Crystal & Space group & Case & Functional & Remark & Result \\
\hline
cubic Mo & Im-3m, #229 & under [221] uniaxial tensile stress & DFT (r2SCAN) & past the first instability in r2SCAN & lowest phonon frequency at 22.5% tensile strain (small-supercell wavevectors, translational modes excluded, negative if imaginary) -1.45 THz \\
cubic Co1 Si2 & Fm-3m, #225 & C1 (fluorite) structure, fully relaxed tensile deformation in the [110] direction & DFT (r2SCAN) & past the first instability in r2SCAN & lowest phonon frequency at 15% tensile strain (small-supercell wavevectors, translational modes excluded, negative if imaginary) -0.53 THz \\
cubic Al1 Ru1 & Pm-3m, #221 & pulled along [100] under a steady isostatic pressure of 4 GPa, otherwise free to deform, stress and strain zeroed after pressurization & DFT (r2SCAN) & - & lowest phonon frequency at 15% tensile strain (small-supercell wavevectors, translational modes excluded, negative if imaginary) 2.28 THz \\
NiAl & Pm-3m & in uniaxial strain normal to (100), lateral lattice held & DFT (r2SCAN) & run without spin, though a magnetic state lies lower at the highest stress; past the first instability in r2SCAN & lowest phonon frequency at 21% tensile strain (small-supercell wavevectors, translational modes excluded, negative if imaginary) -0.88 THz; lowest phonon frequency at 24% tensile strain (small-supercell wavevectors, translational modes excluded, negative if imaginary) -1.36 THz; lowest phonon frequency at 27% tensile strain (small-supercell wavevectors, translational modes excluded, negative if imaginary) -1.60 THz; lowest phonon frequency at 30% tensile strain (small-supercell wavevectors, translational modes excluded, negative if imaginary) -1.71 THz; lowest phonon frequency at 48% tensile strain (small-supercell wavevectors, translational modes excluded, negative if imaginary) -3.28 THz \\
cubic Al & Fm-3m, #225 & under [100] uniaxial tensile stress & DFT (r2SCAN) & past the first instability in r2SCAN & lowest phonon frequency at 20% tensile strain (small-supercell wavevectors, translational modes excluded, negative if imaginary) -1.50 THz; lowest phonon frequency at 22.5% tensile strain (small-supercell wavevectors, translational modes excluded, negative if imaginary) -2.02 THz; lowest phonon frequency at 25% tensile strain (small-supercell wavevectors, translational modes excluded, negative if imaginary) -2.44 THz \\
hexagonal Ru & P63/mmc, #194 & relaxed (0001)[1-100] shear, constant hydrostatic P = 8 GPa, stress and strain measured from the pressurized state & DFT (r2SCAN) & - & lowest phonon frequency on a small supercell's q-grid at shear strain γ = 12.2% (zone-center acoustic modes omitted, negative for an unstable mode) 3.08 THz \\
cubic C & Fd-3m, #227 & under [210] uniaxial tensile stress & DFT (r2SCAN) & - & lowest phonon frequency at 12.5% tensile strain (small-supercell wavevectors, translational modes excluded, negative if imaginary) 17.16 THz; lowest phonon frequency at 17.5% tensile strain (small-supercell wavevectors, translational modes excluded, negative if imaginary) 13.97 THz \\
cubic B1 N1 & F-43m, #216 & under [110] uniaxial tensile stress & DFT (r2SCAN) & - & lowest phonon frequency at 10% tensile strain (small-supercell wavevectors, translational modes excluded, negative if imaginary) 15.24 THz; lowest phonon frequency at 12.5% tensile strain (small-supercell wavevectors, translational modes excluded, negative if imaginary) 14.37 THz \\
orthorhombic Si2 Ti1 & Fddd, #70 & structure type C54, axis convention c > a > b, shear plane (011), shear direction [01-1], other σij = 0 & DFT (r2SCAN) & - & lowest phonon frequency on a small supercell's q-grid at shear strain γ = 14% (zone-center acoustic modes omitted, negative for an unstable mode) 2.83 THz; lowest phonon frequency on a small supercell's q-grid at shear strain γ = 17.5% (zone-center acoustic modes omitted, negative for an unstable mode) 1.95 THz \\
cubic N1 Ti1 & Fm-3m, #225 & uniaxial tension along [100] superimposed on a constant hydrostatic tensile stress of 2 GPa, other stress components relaxed, stress and strain relative to the hydrostatic state & DFT (r2SCAN) & past the first instability in r2SCAN & lowest phonon frequency at 10% tensile strain (small-supercell wavevectors, translational modes excluded, negative if imaginary) -2.90 THz; lowest phonon frequency at 12.5% tensile strain (small-supercell wavevectors, translational modes excluded, negative if imaginary) -6.30 THz \\
Ta & Im-3m & under a constant hydrostatic pressure of 4 GPa, in shear on (112) along [-1-11], other stresses relaxed, stress and strain counted from the hydrostatic state & DFT (r2SCAN) & past the first instability in r2SCAN & lowest phonon frequency on a small supercell's q-grid at shear strain γ = 17.5% (zone-center acoustic modes omitted, negative for an unstable mode) -0.78 THz \\
cubic N1 Zr1 & Fm-3m, #225 & under (111)[11-2] shear, all other stress components relaxed & DFT (r2SCAN) & past the first instability in r2SCAN & lowest phonon frequency on a small supercell's q-grid at shear strain γ = 28% (zone-center acoustic modes omitted, negative for an unstable mode) -1.31 THz; lowest phonon frequency on a small supercell's q-grid at shear strain γ = 31.5% (zone-center acoustic modes omitted, negative for an unstable mode) -3.31 THz; lowest phonon frequency on a small supercell's q-grid at shear strain γ = 35% (zone-center acoustic modes omitted, negative for an unstable mode) -6.05 THz \\
cubic Ge & Fd-3m, #227 & under [100] uniaxial tensile stress & DFT (r2SCAN) & - & lowest phonon frequency at 22.5% tensile strain (small-supercell wavevectors, translational modes excluded, negative if imaginary) 1.73 THz \\
tetragonal Mo1 Si2 & I4/mmm, #139 & structure type C11b, tensile axis [100], superposed hydrostatic tension held at 2 GPa, other stresses relaxed, hydrostatic state taken as zero stress and strain & DFT (r2SCAN) & past the first instability in r2SCAN & lowest phonon frequency at 15% tensile strain (small-supercell wavevectors, translational modes excluded, negative if imaginary) -1.08 THz \\
cubic As1 In1 & F-43m, #216 & under [110] uniaxial tensile stress & DFT (r2SCAN) & - & lowest phonon frequency at 20% tensile strain (small-supercell wavevectors, translational modes excluded, negative if imaginary) 1.21 THz \\
cubic Al3 Sc1 & Pm-3m, #221 & L12, pulled along [110], free to relax laterally and in shear & DFT (r2SCAN) & - & lowest phonon frequency at 15% tensile strain (small-supercell wavevectors, translational modes excluded, negative if imaginary) 0.88 THz \\
Ag & Fm-3m & in tension along [110], other stresses relaxed & DFT (r2SCAN) & - & lowest phonon frequency at 6.2% tensile strain (small-supercell wavevectors, translational modes excluded, negative if imaginary) 1.07 THz \\
cubic As1 Ga1 & F-43m, #216 & under uniaxial strain perpendicular to (111), in-plane lattice parameters fixed & DFT (r2SCAN) & - & lowest phonon frequency at 9% tensile strain (small-supercell wavevectors, translational modes excluded, negative if imaginary) 2.21 THz; lowest phonon frequency at 12% tensile strain (small-supercell wavevectors, translational modes excluded, negative if imaginary) 1.93 THz \\
hexagonal Al1 N1 & P63mc, #186 & wurtzite phase, under pure shear stress on the (11-20) plane in the [0001] direction & DFT (r2SCAN) & - & lowest phonon frequency on a small supercell's q-grid at shear strain γ = 17.5% (zone-center acoustic modes omitted, negative for an unstable mode) 4.56 THz; lowest phonon frequency on a small supercell's q-grid at shear strain γ = 24.5% (zone-center acoustic modes omitted, negative for an unstable mode) 3.68 THz \\
cubic Cu & Fm-3m, #225 & under (110)[001] shear, all other stress components relaxed & DFT (r2SCAN) & past the first instability in r2SCAN & lowest phonon frequency on a small supercell's q-grid at shear strain γ = 21% (zone-center acoustic modes omitted, negative for an unstable mode) -1.04 THz; lowest phonon frequency on a small supercell's q-grid at shear strain γ = 24.5% (zone-center acoustic modes omitted, negative for an unstable mode) -1.81 THz \\
cubic Rh & Fm-3m, #225 & pulled along [100] under a steady isostatic pressure of 4 GPa, otherwise free to deform, stress and strain zeroed after pressurization & DFT (r2SCAN) & run without spin, though a magnetic state lies lower at the highest stress; past the first instability in r2SCAN & lowest phonon frequency at 12.5% tensile strain (small-supercell wavevectors, translational modes excluded, negative if imaginary) -1.85 THz; lowest phonon frequency at 15% tensile strain (small-supercell wavevectors, translational modes excluded, negative if imaginary) -2.88 THz; lowest phonon frequency at 25% tensile strain (small-supercell wavevectors, translational modes excluded, negative if imaginary) -4.19 THz \\
tetragonal Si2 W1 & I4/mmm, #139 & C11b crystal, pulled along [100], hydrostatic confining pressure held at 4 GPa, other stresses relaxed, stress and strain exclude the hydrostatic preload & DFT (r2SCAN) & - & lowest phonon frequency at 10% tensile strain (small-supercell wavevectors, translational modes excluded, negative if imaginary) 2.83 THz; lowest phonon frequency at 12.5% tensile strain (small-supercell wavevectors, translational modes excluded, negative if imaginary) 1.66 THz \\
Si & Fd-3m & in uniaxial strain normal to (100), lateral lattice held & DFT (r2SCAN) & - & lowest phonon frequency at 27% tensile strain (small-supercell wavevectors, translational modes excluded, negative if imaginary) 3.69 THz \\
cubic Pt & Fm-3m, #225 & under (111)[-1-12] shear, all other stress components relaxed & DFT (r2SCAN) & a lower, probably false magnetic state was set aside & lowest phonon frequency on a small supercell's q-grid at shear strain γ = 3.5% (zone-center acoustic modes omitted, negative for an unstable mode) 1.95 THz \\